Calculated properties

Q: What does PBEsol give for the band of the bend of OH bonded to Hf and Si (one mode per cell) at the reacting site after the step Hf-O-H* + SiMe3(NMe2) → Hf-O-SiMe3* + HNMe2 (earlier: HfCl4 binds at O-H and loses Cl as HCl, then H2O replaces the grafted group's Cl with OH, releasing HCl (three times)) on hydroxylated α-cristobalite SiO₂(101) (single silanols, 4.9 OH/nm²) (simulation cell of 1.6 nm²) (remark: not checked against measurements; another conformer than in r2SCAN+rVV10; a dipole slope is far from the other methods'; the product may have lower forms; rough, from few k-points)?
A: The infrared intensity (per cell, summed over both in-plane directions) is 310 km/mol.